amorphous In-Ga-O with In:Ga = 1:2, H atom (neighbours In at 1.77 Å (which has 4 O), Ga at 1.94 Å (4 O); nearest O at 2.34 and 2.50 Å) at interstitial H (charge -1; as H on metal; nearest metals In at 1.8 Å, Ga at 1.9 Å, Ga at 3.2 Å, In at 3.3 Å and Ga at 3.7 Å)
functional: LAK on r2SCAN geometries
remark: such values missed their lab check, which had only other elements; a learned potential made the glass; usually not the lowest form at this charge
²H quadrupolar coupling constant (C_Q): 0.079 MHz
electric field gradient asymmetry parameter: 0.07

monoclinic HfO2 (P21/c, #14), C_O-Ta_Hf complex, charge +2, at a 3-fold site of O, C1 symmetry, local vibrational mode: the only one, mainly a stretch of O-C
functional: HSE06 at r2SCAN's lattice
remark: its lab check passed, but had no case like this
harmonic wavenumber ν̃: 964 cm^-1

amorphous Al2O3 with 7.2 OH per nm², surface Al atom (bonded to 4 O, and to O of the adsorbate; 1.8 Å below the adsorbate-free surface's top heavy atom) beside reacted MeSO3H (split into CH3O3S (on Al) and H (on O)), coverage 0.90 per nm²
functional: r2SCAN ΔSCF on r2SCAN+rVV10 geometries
remark: its lab check passed, but had no case like this; one small patch, and a learned potential made the glass; the surface is metastable, as it has a lower form; other products may be lower
Al 2p3/2 BE shift from the substrate signal: 0.55 eV
initial-state contribution to the substrate-referenced aluminum 2p3/2 binding-energy shift: 0.38 eV
core-hole screening contribution to the Al 2p3/2 BE shift relative to the substrate signal: 0.17 eV

pristine (110) facet of Mo, ordered monolayer of the phosphonic acid C8H19O3P (R-PO(OH)2 → RPO3H* + ½ H2, R = octyl), 3.58 molecules/nm², 1 per cell
functional: rev-vdW-DF2
total number of gauche linkages in the tails: 0 per cell
mean number of adsorbate–substrate bonds: 3 per molecule
average length of the bonds between the molecule's oxygen and surface molybdenum: 2.24 angstrom

decomposition of adsorbed NH2NH to adsorbed NH2 and adsorbed NH on the Ru(0001) surface
functional: harmonic transition-state theory on r2SCAN+rVV10//rev-vdW-DF2
remark: the same calculation in rev-vdW-DF2 missed its lab check on barriers
log10(k1/s⁻¹), forward step, T = 200 °C: 7.3
log10(k1/s⁻¹), forward step, T = 300 °C: 8.4
log10(k1/s⁻¹), forward step, T = 400 °C: 9.2
log10 kb (s⁻¹ per site, unit coverages) at 300 °C: -7.7

single H atom bound to the Rh(111) slab already carrying 2.5 C2H5C5H4 fragments per nm², 1.57 nm² surface supercell
functional: RPBE//rev-vdW-DF2
remark: the same calculation in rev-vdW-DF2 missed its lab check on clean surfaces
reaction energy of formation from gaseous H2: -0.22 eV

Y-for-Hf substitution at the (010)-plane 180° ferroelectric domain wall in o-phase (Pca2_1) HfO2, with the tetragonal pattern kept and the polar layers in register, at -1% biaxial strain across the polar axis, charge -1, defect at (0, 0, 0) of the non-polar parent's cell, one defect per 53 Å² of wall, wall moving with oxygen staying in its cation tetrahedron
functional: LDA on r2SCAN+rVV10 geometries
remark: not checked against measurements
ΔE‡ for motion of the undefected domain wall, same area of wall: 0.128 eV

AlOF in the amorphous phase, ligand transfer F* + Si(CH3)4 → CH3* + SiF(CH3)3, which hands CH3 to a top Al atom (originally bonded to 4 F and 2 O), surface unit cell of 1.39 nm²
functional: RPBE//r2SCAN+rVV10
remark: not checked against measurements; one site of one small amorphous model; the ligand ends on another atom; the starting site has a lower form
overall reaction energy, separated reactants to separated products: 0.66 eV
energy to desorb the gaseous product: -1.22 eV